Computed values

GGA-PBEsol gives Y₂O₃ (yttrium sesquioxide) (space group C2/m, no. 12) (in the Nd₂O₃ lattice) a maximum zone-centre phonon frequency ω_max of the modelled cell of 536.0 cm-1. r²SCAN predicts that vacancy-ordered double perovskite Rb2TiCl6 (space group Fm-3m) has a maximum zone-centre phonon frequency ω_max of the modelled cell of 329.5 cm-1. r²SCAN gives Cd₃FeSe₄ (space group P-42m, no. 111) (remark: doubtful: this method may have relaxed the cell to another structure than the given one) a maximum zone-centre phonon frequency ω_max of the modelled cell of 231.7 cm-1. MACE-MPA-0+D3(BJ) (machine-learned potential) gives Nb₂O₅ (diniobium pentoxide) (space group Pmmn, no. 59) a maximum zone-centre phonon frequency ω_max of the modelled cell of 946.0 cm-1. rVV10 gives BeS (beryllium monosulfide) (space group R-3m, no. 166) a maximum zone-centre phonon frequency ω_max of the modelled cell of 656.8 cm-1. r²SCAN predicts that CaSe₃ (space group Cmcm, no. 63) has a maximum zone-centre phonon frequency ω_max of the modelled cell of 279.8 cm-1. GGA-PBEsol gives PbSr₄Te₅ (space group I4/m, no. 87) a maximum zone-centre phonon frequency ω_max of the modelled cell of 130.5 cm-1. HSE predicts that Fe₄As₃PTe₄ (space group P1, no. 1) has a maximum zone-centre phonon frequency ω_max of the modelled cell of 405.5 cm-1 and a FePTe–FeAsTe mixing energy (P21/c endmembers as reference) of 5.834 meV/atom. r²SCAN gives Li₂SiSeS₂ (space group Cc, no. 9) a maximum zone-centre phonon frequency ω_max of the modelled cell of 587.3 cm-1 and a Li₂SiSe₃–Li₂SiS₃ mixing energy (Cc endmembers as reference) of -10.09 meV/atom. GGA-PBEsol gives In3Al2Sb5 (space group Cm) a maximum zone-centre phonon frequency ω_max of the modelled cell of 304.4 cm-1. HSE predicts that PbSn₃Cs₄Sb₄ (space group P3m1, no. 156) has a maximum zone-centre phonon frequency ω_max of the modelled cell of 162.7 cm-1 and a CsSnSb–CsPbSb mixing energy (P3m1 endmembers as reference) of 0.833 meV/atom. HSE predicts that WSr₂O₅ (space group C2/c, no. 15) ((001) in-plane biaxial strain of +2.4%) has a maximum zone-centre phonon frequency ω_max of the modelled cell of 949.7 cm-1, a strain energy Es of 6.636 meV/atom and a mean in-plane stress (negative in compression) of 3.248 GPa. r²SCAN predicts that GaInK₂H₄ (space group Amm2, no. 38) has a maximum zone-centre phonon frequency ω_max of the modelled cell of 1622 cm-1 and a KGaH₂–KInH₂ mixing energy (Cmcm endmembers as reference) of 4.828 meV/atom. r²SCAN gives ZnMgGe₂O₆ (space group C2/c, no. 15) a maximum zone-centre phonon frequency ω_max of the modelled cell of 842.0 cm-1 and a MgGeO₃–ZnGeO₃ mixing energy (C2/c endmembers as reference) of -2.723 meV/atom. HSE06+D3 predicts that ZrF₂ (zirconium(II) fluoride) (space group R3m, no. 160) has a maximum zone-centre phonon frequency ω_max of the modelled cell of 472.1 cm-1. r²SCAN predicts that ZnMgO₂ (space group P4/mmm, no. 123) has a maximum zone-centre phonon frequency ω_max of the modelled cell of 565.6 cm-1. rev-vdW-DF2 gives Ba4SbP (space group Cmcm) a maximum zone-centre phonon frequency ω_max of the modelled cell of 172.8 cm-1. r2SCAN+D3(BJ) predicts that SbSF (space group Pnma, no. 62) has a maximum zone-centre phonon frequency ω_max of the modelled cell of 358.5 cm-1. r2SCAN+D3(BJ)-ATM gives Al₂MgSeS₃ (space group Cm, no. 8) a maximum zone-centre phonon frequency ω_max of the modelled cell of 480.7 cm-1 and a MgAl₂Se₄–MgAl₂S₄ mixing energy (P-42m endmembers as reference) of 3.921 meV/atom. PET-MAD-S 1.6 (machine-learned potential) predicts that CuV₅ (space group P2/m, no. 10) has a maximum zone-centre phonon frequency ω_max of the modelled cell of 277.2 cm-1. r²SCAN gives AuAg₃Te₂ (space group R32, no. 155) a maximum zone-centre phonon frequency ω_max of the modelled cell of 186.1 cm-1. HSE predicts that In₂BrCl (space group Pm, no. 6) has a maximum zone-centre phonon frequency ω_max of the modelled cell of 128.9 cm-1 and an InCl–InBr mixing energy (Cmcm endmembers as reference) of 5.736 meV/atom. SevenNet-l3i5 (machine-learned potential) gives Nb5Co (space group P2/m) a maximum zone-centre phonon frequency ω_max of the modelled cell of 211.8 cm-1. HSE06+D3 gives Ca₂ClFAt₂ (space group P-4m2, no. 115) a maximum zone-centre phonon frequency ω_max of the modelled cell of 290.0 cm-1. GGA-PBEsol gives Cs₄H₄S₂TeSe (space group Cm, no. 8) a maximum zone-centre phonon frequency ω_max of the modelled cell of 2567 cm-1 and a Cs₂H₂SSe–Cs₂H₂STe mixing energy (Pm endmembers as reference) of 1.381 meV/atom. r²SCAN gives Ni₂RuFeY₄ (space group I4/mmm, no. 139) (remark: doubtful: the cells may be in different spin or electronic states, so their differences needn't come from the stated change) a maximum zone-centre phonon frequency ω_max of the modelled cell of 218.2 cm-1 and an Y₂RuNi–Y₂FeNi mixing energy (P4/mmm endmembers as reference) of 56.65 meV/atom. BEEF-vdW gives AlInCuLiTe₄ (space group I-4, no. 82) a maximum zone-centre phonon frequency ω_max of the modelled cell of 370.5 cm-1. HSE predicts that K₂I₂BrCl (space group P1, no. 1) has a maximum zone-centre phonon frequency ω_max of the modelled cell of 197.5 cm-1. GGA-PBEsol gives HfTi2Fe3Al6 (space group Imm2) a maximum zone-centre phonon frequency ω_max of the modelled cell of 420.5 cm-1. HSE predicts that TiAg₄TeS₃ (space group Cm, no. 8) has a maximum zone-centre phonon frequency ω_max of the modelled cell of 401.1 cm-1 and an Ag₄TiTe₄–Ag₄TiS₄ mixing energy (I-42m endmembers as reference) of 4.439 meV/atom. PET-OMat-S+D3(BJ) (machine-learned potential) gives Au₂H₂SeS (space group Cm, no. 8) (remark: doubtful: it relaxed to a cell whose proportions differ from the given one's by over 8%) a maximum zone-centre phonon frequency ω_max of the modelled cell of 2420 cm-1 and an AuHS–AuHSe mixing energy (Aem2 endmembers as reference) of 3.821 meV/atom. MACE-MPA-0 (machine-learned potential) gives AgZn₅Au₂La₄ (space group Fmm2, no. 42) a maximum zone-centre phonon frequency ω_max of the modelled cell of 133.6 cm-1.